Calculated properties

Al2BP3 [I-4m2, No. 119] by HSE06@PBE → calculated E_g 1.61 eV
AgMg2Pt [P4/mmm, No. 123] by GGA-PBEsol → volume per atom 16.4 A^3/atom
Ba2GaO6Ru [Fm-3m, No. 225] by rSCAN (remark: not the ground state; doubtful: it includes the strain energy of another functional's geometry) → ΔE_f -2.28 eV atom⁻¹
MoRhTaTi [F-43m, No. 216] by r2SCAN meta-GGA → electron-phonon mass enhancement parameter λ 0.177, electron mean free path at 300 K 19.16 nm
AsHfNbP [P-6m2, No. 187], at the lattice parameters of HfZrAsP by GGA-PBEsol → DOS within ~0.2 eV of E_F 0.476 states/eV per atom
half-Heusler BiLiMg [F-43m, No. 216] by PBE0@PBE → calculated smallest direct gap 1.761 eV; vs experiment: band gap 0.4 eV (antifluorite type)
F6NaRb2Zn [Fm-3m, No. 225] by PET-MAD-S 1.6 (machine-learned potential) → ΔE_f -2.68 eV atom⁻¹
Ta2W [I4/mmm, No. 139] by r2SCAN meta-GGA → single-crystal elastic constant C13 185.1 GPa, single-crystal elastic constant C33 332.9 GPa, single-crystal elastic constant C44 52.16 GPa, ν_H 0.381, isotropic aggregate V_P 4.237 km/s, polycrystalline shear wave velocity 1.857 km/s
Hg4SeTe3 [P-4m2] by GGA-PBEsol (remark: doubtful: two programs disagree under PBEsol) → volume per atom 33.0 A^3/atom
YInS3 [Pnma] by PET-OMat-S (machine-learned potential) → ΔE_f -1.27 eV atom⁻¹
WIr [I41/amd] by DFT-LDA → ΔE_f -0.16 eV atom⁻¹
I6MgPb2 [P-31m, No. 162] by rev-vdW-DF2 → ΔE_f -1.10 eV atom⁻¹
V4Co4SiGe3 [P-43m] by HSE06 hybrid DFT → lattice constant a 5.416 Å, theoretical density 7.163 g cm⁻³, ⟨d_NN⟩ 2.336 Å, min. Ge–1NN distance 2.355 Å, longest center-to-vertex distance in the Ge coordination polyhedron 2.355 Å
TiNbSiC [P-6m2] by r2SCAN meta-GGA → ΔE_f -0.76 eV atom⁻¹
AlCu2ScSe4 [I-42m, No. 121] by vdW-DF3-opt1 → volume per atom 22.5 A^3/atom
O7P4Pd2S5 [P1, No. 1] by HSE06 hybrid DFT (remark: doubtful) → orientationally averaged effective hole mass (harmonic average) 2.750 m_0